First-principles data

elementary step CH3OH* → CH2OH* + H* over Mo(110) in the presence of 1.7 adsorbed PhEt molecules per nm², 1.75 nm² cell, PhEt: ethylbenzene
functional: harmonic transition-state theory on rev-vdW-DF2
remark: this method missed its lab check on clean surfaces' barriers; the search may have missed a lower arrangement of the layer
log10 of the forward rate constant in s⁻¹ (200 °C): 6.9
log10 of the forward rate constant in s⁻¹ (300 °C): 7.8
log10 of the forward rate constant in s⁻¹ (400 °C): 8.4
log10 of the backward rate constant in s⁻¹ (300 °C, per site at unit coverages): 1.9

the reaction CH3CH* → CH3* + CH* on Co(0001)
functional: harmonic transition-state theory on RPBE//rev-vdW-DF2
log10 of the forward rate constant in s⁻¹ (200 °C): 1.3
log10 of the forward rate constant in s⁻¹ (300 °C): 3.4
log10 of the forward rate constant in s⁻¹ (400 °C): 4.8
log10 of the backward rate constant in s⁻¹ (300 °C, per site at unit coverages): 3.8

the reaction cyclo[CH(SiCl3)CHCHCHCH]* → cyclo[CH(SiCl2)CHCHCHCH]* + Cl* on Si-terminated TiSi(210) (axes b < c < a)
functional: harmonic transition-state theory on rev-vdW-DF2
remark: this method missed its lab check on barriers
log10 of the forward rate constant in s⁻¹ (200 °C): 5.3
log10 of the forward rate constant in s⁻¹ (300 °C): 6.3
log10 of the forward rate constant in s⁻¹ (400 °C): 7.1
log10 of the backward rate constant in s⁻¹ (300 °C, per site at unit coverages): -8.1
log10 of the reaction probability per collision from the gas (300 °C): -2.6

reaction Rh(cod)* → Rh(cyclo[CH2CH2CHCHCH2CHCHCH])* + H* on Rh(211), cod: 1,5-cyclooctadiene
functional: harmonic transition-state theory on r2SCAN+rVV10//rev-vdW-DF2
remark: the same calculation in rev-vdW-DF2 missed its lab check on barriers; the slab's lower magnetic state isn't used
log10 of the forward rate constant in s⁻¹ (200 °C): 8.5
log10 of the forward rate constant in s⁻¹ (300 °C): 9.1
log10 of the forward rate constant in s⁻¹ (400 °C): 9.6
log10 of the backward rate constant in s⁻¹ (300 °C, per site at unit coverages): 5.5

surface reaction RuCl4(ads) + SiI3(ads) → RuCl3(ads) + SiClI3(ads) on the Ru/Si-terminated (110) surface of CsCl-type RuSi
functional: harmonic transition-state theory on optB88-vdW//rev-vdW-DF2
remark: the same calculation in rev-vdW-DF2 missed its lab check on barriers; the path may rise further; only an estimate, as no saddle converged; further bonds break past the saddle
log10 of the forward rate constant in s⁻¹ (200 °C, per site at unit coverages): 0.7
log10 of the forward rate constant in s⁻¹ (300 °C, per site at unit coverages): 2.9
log10 of the forward rate constant in s⁻¹ (400 °C, per site at unit coverages): 4.5
log10 of the backward rate constant in s⁻¹ (300 °C, per site at unit coverages): 12.8

*NiI → *Ni + *I on the mixed Ni/Si-terminated NiSi(111) surface
functional: harmonic transition-state theory on r2SCAN+rVV10//rev-vdW-DF2
remark: the same calculation in rev-vdW-DF2 missed its lab check on barriers
log10 of the forward rate constant in s⁻¹ (200 °C): 7.0
log10 of the forward rate constant in s⁻¹ (300 °C): 8.0
log10 of the forward rate constant in s⁻¹ (400 °C): 8.6
log10 of the backward rate constant in s⁻¹ (300 °C, per site at unit coverages): 9.1

AlF(ads) → Al(ads) + F(ads) on Al3Ti(110) (Al termination)
functional: harmonic transition-state theory on r2SCAN+rVV10//rev-vdW-DF2
remark: the same calculation in rev-vdW-DF2 missed its lab check on barriers
log10 of the forward rate constant in s⁻¹ (200 °C): 3.3
log10 of the forward rate constant in s⁻¹ (300 °C): 4.9
log10 of the forward rate constant in s⁻¹ (400 °C): 6.0
log10 of the backward rate constant in s⁻¹ (300 °C, per site at unit coverages): 8.5
log10 of the reaction probability per collision from the gas (300 °C): 0.0

reaction Ru(C6H6)(chd)* → Ru(cyclo[CCHCHCHCHCH])(chd)* + H* on Ru(10-15), chd: 1,3-cyclohexadiene
functional: harmonic transition-state theory on optB88-vdW//rev-vdW-DF2
remark: the same calculation in rev-vdW-DF2 missed its lab check on barriers
log10 of the forward rate constant in s⁻¹ (200 °C): 11.2
log10 of the forward rate constant in s⁻¹ (300 °C): 11.6
log10 of the forward rate constant in s⁻¹ (400 °C): 11.8
log10 of the backward rate constant in s⁻¹ (300 °C, per site at unit coverages): -6.5
log10 of the reaction probability per collision from the gas (300 °C): 0.0

Ti(CH3)Cl3* fragmentation step giving TiCl3* + CH3* on a TiN(100) slab with an N/Ti mixed termination
functional: harmonic transition-state theory on r2SCAN+rVV10//rev-vdW-DF2
remark: the same calculation in rev-vdW-DF2 missed its lab check on barriers
log10 of the forward rate constant in s⁻¹ (200 °C): -3.8
log10 of the forward rate constant in s⁻¹ (300 °C): -0.7
log10 of the forward rate constant in s⁻¹ (400 °C): 1.4
log10 of the backward rate constant in s⁻¹ (300 °C, per site at unit coverages): 5.8
log10 of the reaction probability per collision from the gas (300 °C): 0.0

dissociation of adsorbed CHCH2CCCHCHC into adsorbed CHCHCCCHCHC and H on Ir(211)
functional: harmonic transition-state theory on optB88-vdW//rev-vdW-DF2
remark: the same calculation in rev-vdW-DF2 missed its lab check on barriers
log10 of the forward rate constant in s⁻¹ (200 °C): 8.3
log10 of the forward rate constant in s⁻¹ (300 °C): 9.3
log10 of the forward rate constant in s⁻¹ (400 °C): 10.0
log10 of the backward rate constant in s⁻¹ (300 °C, per site at unit coverages): 4.6

elementary step CH2CNC* + * → CH2C* + CN* on Al-terminated RuAl(100)
functional: harmonic transition-state theory on r2SCAN+rVV10//rev-vdW-DF2
remark: the same calculation in rev-vdW-DF2 missed its lab check on barriers
log10 of the forward rate constant in s⁻¹ (200 °C): 0.7
log10 of the forward rate constant in s⁻¹ (300 °C): 2.6
log10 of the forward rate constant in s⁻¹ (400 °C): 4.0
log10 of the backward rate constant in s⁻¹ (300 °C, per site at unit coverages): -0.6

elementary step SiHCH2CHCH2* + * → CH2CHCH2* + SiH* on Si-terminated CoSi2(111)
functional: harmonic transition-state theory on r2SCAN+rVV10//rev-vdW-DF2
remark: the same calculation in rev-vdW-DF2 missed its lab check on barriers
log10 of the forward rate constant in s⁻¹ (200 °C): 4.5
log10 of the forward rate constant in s⁻¹ (300 °C): 6.2
log10 of the forward rate constant in s⁻¹ (400 °C): 7.4
log10 of the backward rate constant in s⁻¹ (300 °C, per site at unit coverages): 3.3

SiHN(C(CH3)(NCH3))(CH3)* → SiN(C(CH3)(NCH3))(CH3)* + H* on the Co/Si-terminated CoSi(100) surface
functional: harmonic transition-state theory on rev-vdW-DF2
remark: this method missed its lab check on barriers
log10 of the forward rate constant in s⁻¹ (200 °C): 10.7
log10 of the forward rate constant in s⁻¹ (300 °C): 11.2
log10 of the forward rate constant in s⁻¹ (400 °C): 11.6
log10 of the backward rate constant in s⁻¹ (300 °C, per site at unit coverages): 13.0

reaction cyclo[CH2CH2CH2CH2CH]* → cyclo[CH2CH2CH2CHCH]* + H* on Si-terminated hexagonal MoSi2(10-11)
functional: harmonic transition-state theory on rev-vdW-DF2
remark: this method missed its lab check on barriers
log10 of the forward rate constant in s⁻¹ (200 °C): -0.1
log10 of the forward rate constant in s⁻¹ (300 °C): 2.1
log10 of the forward rate constant in s⁻¹ (400 °C): 3.6
log10 of the backward rate constant in s⁻¹ (300 °C, per site at unit coverages): -0.2

the reaction Al(C2H5)3F* + IrF5* → Al(C2H5)2F* + Ir(C2H5)F5* on Al/Ir-terminated IrAl(110)
functional: harmonic transition-state theory on RPBE//rev-vdW-DF2
remark: a bond is so stretched that an adsorbate may be little more than its pieces; a lower path, on which other bonds change too, may exist; a lower minimum lies just before the saddle; only an estimate, as no saddle converged; further bonds break past the saddle
log10 of the forward rate constant in s⁻¹ (200 °C, per site at unit coverages): -11.6
log10 of the forward rate constant in s⁻¹ (300 °C, per site at unit coverages): -7.1
log10 of the forward rate constant in s⁻¹ (400 °C, per site at unit coverages): -3.9

the reaction Sc(Me-amd)Cp2* + H* → Sc(Me-amd)(Cp)* + CpH* on Al/Sc-terminated Al3Sc(111), Me-amd: N,N'-dimethylacetamidinate
functional: harmonic transition-state theory on RPBE//rev-vdW-DF2
remark: the path may rise further; only an estimate, as no saddle converged
log10 of the forward rate constant in s⁻¹ (200 °C, per site at unit coverages): -1.3
log10 of the forward rate constant in s⁻¹ (300 °C, per site at unit coverages): 1.4
log10 of the forward rate constant in s⁻¹ (400 °C, per site at unit coverages): 3.2
log10 of the backward rate constant in s⁻¹ (300 °C, per site at unit coverages): 5.8

elementary step CH2CH* + * → CH2* + CH* on Pt(111)
functional: harmonic transition-state theory on RPBE//rev-vdW-DF2
log10 of the forward rate constant in s⁻¹ (200 °C): -3.1
log10 of the forward rate constant in s⁻¹ (300 °C): -0.2
log10 of the forward rate constant in s⁻¹ (400 °C): 1.8
log10 of the backward rate constant in s⁻¹ (300 °C, per site at unit coverages): -1.0

reaction Ti(N(CH3)2)4* → Ti(N(CH3)2)3* + N(CH3)2* on Si-terminated C54-TiSi2(111)
functional: harmonic transition-state theory on r2SCAN+rVV10//rev-vdW-DF2
remark: the same calculation in rev-vdW-DF2 missed its lab check on barriers
log10 of the forward rate constant in s⁻¹ (200 °C): 9.4
log10 of the forward rate constant in s⁻¹ (300 °C): 10.0
log10 of the forward rate constant in s⁻¹ (400 °C): 10.5
log10 of the backward rate constant in s⁻¹ (300 °C, per site at unit coverages): 6.2
log10 of the reaction probability per collision from the gas (300 °C): 0.0

reaction CH2CHC(O)CHCCHC* + O* → CHCHC(O)CHCCHC* + OH* on the Ni(111) surface
functional: harmonic transition-state theory on rev-vdW-DF2
remark: this method missed its lab check on barriers
log10 of the forward rate constant in s⁻¹ (200 °C, per site at unit coverages): -1.7
log10 of the forward rate constant in s⁻¹ (300 °C, per site at unit coverages): 0.9
log10 of the forward rate constant in s⁻¹ (400 °C, per site at unit coverages): 2.7
log10 of the backward rate constant in s⁻¹ (300 °C, per site at unit coverages): 3.4

elementary step Ta(CH3)Cl2* + * → TaCl2* + CH3* on Si-terminated TaSi2(10-12)
functional: harmonic transition-state theory on optB88-vdW//rev-vdW-DF2
remark: the same calculation in rev-vdW-DF2 missed its lab check on barriers; the surface itself rearranges
log10 of the forward rate constant in s⁻¹ (200 °C): 6.6
log10 of the forward rate constant in s⁻¹ (300 °C): 7.8
log10 of the forward rate constant in s⁻¹ (400 °C): 8.6

surface reaction IrCl3(ads) + SiH3(ads) → IrCl2(ads) + SiH3Cl(ads) on Si-terminated IrSi(011) (lattice parameters b < a < c)
functional: harmonic transition-state theory on rev-vdW-DF2
remark: this method missed its lab check on barriers; a bond is so stretched that an adsorbate may be little more than its pieces; the path may rise further; the path may not begin at the reactant's pose; only an estimate, as no saddle converged
log10 of the forward rate constant in s⁻¹ (200 °C, per site at unit coverages): 7.3
log10 of the forward rate constant in s⁻¹ (300 °C, per site at unit coverages): 8.7
log10 of the forward rate constant in s⁻¹ (400 °C, per site at unit coverages): 9.7

the reaction Al(CH3)F* → Al(CH3)* + F* on Al/Rh-terminated RhAl(110)
functional: harmonic transition-state theory on r2SCAN+rVV10//rev-vdW-DF2
remark: the same calculation in rev-vdW-DF2 missed its lab check on barriers
log10 of the forward rate constant in s⁻¹ (200 °C): 3.9
log10 of the forward rate constant in s⁻¹ (300 °C): 5.6
log10 of the forward rate constant in s⁻¹ (400 °C): 6.7
log10 of the backward rate constant in s⁻¹ (300 °C, per site at unit coverages): 10.6

Al(CH3)3Cl* → Al(CH3)2Cl* + CH3* on Al-terminated θ-CuAl2(001)
functional: harmonic transition-state theory on r2SCAN+rVV10//rev-vdW-DF2
remark: the same calculation in rev-vdW-DF2 missed its lab check on barriers; the saddle has no imaginary mode on a rigid slab; an earlier saddle may be higher
log10 of the forward rate constant in s⁻¹ (200 °C): 8.3
log10 of the forward rate constant in s⁻¹ (300 °C): 9.0
log10 of the forward rate constant in s⁻¹ (400 °C): 9.5
log10 of the backward rate constant in s⁻¹ (300 °C, per site at unit coverages): 3.7

elementary step SiH3SiH2* + * → SiH3* + SiH2* on Si-terminated Mo3Si(110)
functional: harmonic transition-state theory on r2SCAN+rVV10//rev-vdW-DF2
remark: the same calculation in rev-vdW-DF2 missed its lab check on barriers; an adsorbate has partly split
log10 of the forward rate constant in s⁻¹ (200 °C): 8.6
log10 of the forward rate constant in s⁻¹ (300 °C): 9.4
log10 of the forward rate constant in s⁻¹ (400 °C): 9.9